First-principles data

| formula | space group | system | theory | near-Fermi-level density of states (DOS, window half-width ≈ 0.4 eV) [states/eV per atom] | spin polarisation near the Fermi level [%] | total magnetization of the cell [Bohr magnetons] | maximum site-projected spin moment [Bohr magnetons] |
|---|---|---|---|---|---|---|---|
| Mg$_2$Co$_2$Ge | P4/mbm | In substituting for Ge (In$_{Ge}$), 12.5% In | BEEF-vdW | 0.665 | 0.13 | 4.737 | 0.433 |